Simulation summary

| Formula | Space group | System | Method | Remark | Result |
|---|---|---|---|---|---|
| trigonal Y3IrAg2 | P-3m1 | - | DFT (PBEsol) | - | minimum optical phonon frequency ω_min at the Γ point (imaginary modes negative) 63.35 1/cm; 300 K lattice-scattering resistivity in the basal plane 19.61 uOhm cm; 300 K lattice-scattering resistivity along c 20.32 uOhm cm; electron-phonon coupling constant λ 0.371; electron mean free path at room temperature 6.275 nm |
| cubic ZrPdNiGe | F-43m | - | HSE06 hybrid DFT | - | minimum optical phonon frequency ω_min at the Γ point (imaginary modes negative) 76.86 1/cm |
| SrH2PbO2BrCl | Cm | - | DFT (PBEsol) | - | minimum optical phonon frequency ω_min at the Γ point (imaginary modes negative) 50.47 1/cm; one-third of the trace of the high-frequency dielectric tensor 3.937; orientationally averaged refractive index in the long-wavelength limit 1.984 |
| orthorhombic Rh4AgLi | Pmmm | sheared by +1.2% between the [010] and [001] axes | r2SCAN meta-GGA | - | minimum optical phonon frequency ω_min at the Γ point (imaginary modes negative) 73.62 1/cm |
| tetragonal Ba2CoAuN | P4/mmm | - | SevenNet-0 (machine-learned potential) | - | minimum optical phonon frequency ω_min at the Γ point (imaginary modes negative) 42.35 1/cm |
| trigonal LiRhS2 | P-3m1 | sheared by +3% between the [0001] and [1-100] axes | DFT (PBEsol) | - | minimum optical phonon frequency ω_min at the Γ point (imaginary modes negative) 162.6 1/cm |
| orthorhombic CsPbBr3 | Pnma | -0.8% uniaxial strain along [010] | r2SCAN meta-GGA | - | minimum optical phonon frequency ω_min at the Γ point (imaginary modes negative) 19.14 1/cm; one-third of the trace of the high-frequency dielectric tensor 3.638; orientationally averaged refractive index in the long-wavelength limit 1.907 |
| monoclinic IrSnS | P21/c | - | SevenNet-0+D3(BJ) (machine-learned potential) | - | minimum optical phonon frequency ω_min at the Γ point (imaginary modes negative) 48.21 1/cm |
| tetragonal Li2BeSnSe4 | I-4 | - | DFT (PBEsol) | - | minimum optical phonon frequency ω_min at the Γ point (imaginary modes negative) 68.21 1/cm; one-third of the trace of the high-frequency dielectric tensor 6.350; orientationally averaged refractive index in the long-wavelength limit 2.520; ne − no 0.123 |
| Zr2N2Te | P63/mmc | - | r2SCAN meta-GGA | - | minimum optical phonon frequency ω_min at the Γ point (imaginary modes negative) 67.92 1/cm |
| trigonal Hf2ZrSeTe5 | P3m1 | - | r2SCAN+D3(BJ) | - | minimum optical phonon frequency ω_min at the Γ point (imaginary modes negative) 17.33 1/cm |
| rhombohedral SrAg2PbCl6 | R-3 | 4.5 GPa | r2SCAN meta-GGA | - | minimum optical phonon frequency ω_min at the Γ point (imaginary modes negative) 32.96 1/cm; one-third of the trace of the high-frequency dielectric tensor 3.810; orientationally averaged refractive index in the long-wavelength limit 1.952; ne − no 0.071 |
| hexagonal Ta3Te4 | P63/m | - | DFT (PBEsol) | - | minimum optical phonon frequency ω_min at the Γ point (imaginary modes negative) 50.69 1/cm |
| Cr2Co | Fd-3m | -1.5% biaxial strain in the (111) plane | r2SCAN meta-GGA | - | minimum optical phonon frequency ω_min at the Γ point (imaginary modes negative) 137.2 1/cm |
| tetragonal Rb2MgCl2Br2 | I4/mmm | - | HISS | - | minimum optical phonon frequency ω_min at the Γ point (imaginary modes negative) 48.50 1/cm |
| Rb2CdF6 | Fm-3m | - | HSE06 hybrid DFT | doubtful: the run may have ended in a false, metastable or unconverged electronic or spin state | minimum optical phonon frequency ω_min at the Γ point (imaginary modes negative) -273.8 1/cm |